DFT results

Ta on the Co site at the Σ11 (113)[11̄0] symmetric tilt grain boundary in fluorite CoSi₂, one solute atom per 0.94 nm² by RPBE (remark: not checked against measurements) -> segregation energy from its most stable form, off the lattice sites beside an empty Co site, in bulk CoSi2 (negative if bound) (most stable site) -1.42 eV